Calculated properties

formula, symmetry, system, method, remark, result
cubic yttrium(III) oxide, Ia-3, "complex of a Si-for-Y substitution and a Zr-for-Y substitution (Si_Y–Zr_Y), charge +1, spin 1/2, on the Y site with 6 O at a mean 2.28 Å and the Y site with 6 O at a mean 2.28 Å, about C1 symmetry, nucleus: Si with 4 O at 1.66 to 1.69 Å, part of the defect, 3.84 Å from the atom with the most spin", PBEsol on HSE06 geometries, this charge is never the stable one, atomic spin population (Voronoi partitioning) 0.007 electrons
monoclinic HfO2, P21/c, "N on O's site next to interstitial Cu, charge +1, spin 1/2, on the O site with 3 Hf at a mean 2.08 Å, about C1 symmetry, nucleus: Cu with 1 N at 1.90 Å, 3 O at 1.94 to 1.95 Å and 2 Hf at 2.52 to 2.54 Å, part of the defect and with the most spin", DD-PBE0 on HSE06 geometries, -, atomic spin population (Voronoi partitioning) 0.564 electrons
theta-aluminium oxide, -, "complex of a N-for-O substitution and a Si-for-Al substitution (N_O–Si_Al), charge +1, spin 1/2, on the Al site with 4 O at a mean 1.77 Å and the O site with 3 Al at a mean 1.79 Å, about C1 symmetry, nucleus: Si with 3 O at 1.64 to 1.67 Å and 1 N at 1.72 Å, part of the defect, 1.72 Å from the atom with the most spin", HSE06, -, atomic spin population (Voronoi partitioning) 0.007 electrons; integrated s spin density inside the atomic PAW sphere -0.004 electrons; p-orbital spin population in the atom's PAW sphere -0.006 electrons; Nd↑ − Nd↓ in the atom's PAW sphere 0.008 electrons
zinc-blende GaP, F-43m, "Te on P's site next to a vacancy of P, charge +1, spin 1/2, about C1 symmetry, nucleus: P with 4 Ga at 2.35 to 2.36 Å, 5.91 Å from the atom with the most spin", HSE06, this charge is never the stable one, atomic spin population (Voronoi partitioning) 0.032 electrons; integrated s spin density inside the atomic PAW sphere 0.005 electrons; p-orbital spin population in the atom's PAW sphere 0.015 electrons; Nd↑ − Nd↓ in the atom's PAW sphere 0.001 electrons
monoclinic zirconium oxide, -, "Os-for-Zr substitution (Os_Zr), charge +1, spin 3/2, about C1 symmetry, nucleus: Os with 6 O at 1.90 to 2.04 Å, part of the defect and with the most spin", PBEsol on HSE06 geometries, -, atomic spin population (Voronoi partitioning) 1.905 electrons
diamond cubic Si, Fd-3m, "Au on Si's site next to interstitial vanadium (V, which isn't a vacancy), charge +1, spin 1/2, about C2v symmetry, nucleus: Si with 3 Si at 2.33 to 2.36 Å and 1 Au at 2.40 Å, 4.65 Å from the atom with the most spin, mean of 2 alike", DD-PBE0 on HSE06 geometries, the ground state is unsure; may be spin-contaminated, atomic spin population (Voronoi partitioning) -0.161 electrons
rutile titania, -, "Ta-for-Ti substitution (Ta_Ti), charge 0, spin 1/2, about C2v symmetry, nucleus: Ta with 6 O at 1.96 to 1.99 Å, part of the defect, 8.86 Å from the atom with the most spin", r2SCAN on HSE06 geometries, the defect's images may have set the spin's place, atomic spin population (Voronoi partitioning) 0.002 electrons
HfZrO4, Pc, "W on Hf's site next to Y on Zr's site, polar orthorhombic phase, Hf and Zr in alternate (001) planes, charge -1, spin 1, about C1 symmetry, nucleus: O with 1 W at 2.10 Å, 2 Zr at 2.15 to 2.30 Å and 1 Hf at 2.22 Å, 2.1 Å from the atom with the most spin", r2SCAN on HSE06 geometries, -, atomic spin population (Voronoi partitioning) 0.060 electrons
α-quartz SiO2, P3221, "S on O's site next to a vacancy of Si, charge +1, spin 1/2, about C1 symmetry, nucleus: Si with 4 O at 1.59 to 1.66 Å, 2.91 Å from the atom with the most spin", DD-PBE0 on HSE06 geometries, this charge is never the stable one, atomic spin population (Voronoi partitioning) 0.001 electrons
4H-silicon carbide, P6_3mc, "complex of a Be-for-Si substitution and a Sc-for-Si substitution (Be_Si–Sc_Si), 4H polytype, charge -2, spin 1/2, on the hexagonal site of Si and the quasi-cubic site of Si, about Cs symmetry, nucleus: Sc with 5 C at 2.10 to 2.79 Å, part of the defect, 2.11 Å from the atom with the most spin", HSE06, -, atomic spin population (Voronoi partitioning) 0.104 electrons; integrated s spin density inside the atomic PAW sphere 0.008 electrons; p-orbital spin population in the atom's PAW sphere 0.031 electrons; Nd↑ − Nd↓ in the atom's PAW sphere 0.099 electrons
cubic diamond (carbon), -, "complex of a substitutional B atom and a substitutional Ge atom (B_C–Ge_C), charge 0, spin 1/2, about C3v symmetry, nucleus: C with 4 C at 1.53 to 1.55 Å, 2.29 Å from the atom with the most spin, mean of 3 alike", r2SCAN on HSE06 geometries, -, atomic spin population (Voronoi partitioning) 0.043 electrons
germanium, -, "Sb–vacancy pair (Sb_Ge–V_Ge), at the measured lattice, charge -2, spin 1/2, about Cs symmetry, nucleus: Ge with 4 Ge at 2.45 to 2.46 Å, 4.3 Å from the atom with the most spin, mean of 2 alike", HSE06, probably depends on the cell's size, atomic spin population (Voronoi partitioning) 0.017 electrons; integrated s spin density inside the atomic PAW sphere 0.001 electrons; p-orbital spin population in the atom's PAW sphere 0.009 electrons
β-silicon nitride, -, "Pd-for-Si substitution (Pd_Si), charge 0, spin 1, about C1 symmetry, nucleus: Si with 4 N at 1.71 to 1.75 Å, 2.89 Å from the atom with the most spin", DD-PBE0 on HSE06 geometries, the ground state is unsure, atomic spin population (Voronoi partitioning) 0.003 electrons
hexagonal lanthanum(III) oxide, -, "complex of a Si-for-La substitution and a La-site vacancy (Si_La–V_La), charge -1, spin 1/2, about C1 symmetry, nucleus: La with 7 O at 2.26 to 2.93 Å, 2.51 Å from the atom with the most spin", DD-PBE0 on HSE06 geometries, this charge is never the stable one, atomic spin population (Voronoi partitioning) -0.005 electrons
hafnon (hafnium orthosilicate), -, "complex of an Al-for-Si substitution and a P-for-Si substitution (Al_Si–P_Si), charge -1, spin 1/2, about C1 symmetry, nucleus: Hf with 8 O at 2.10 to 2.27 Å, 3.49 Å from the atom with the most spin", PBEsol on HSE06 geometries, this charge is never the stable one, atomic spin population (Voronoi partitioning) 0.015 electrons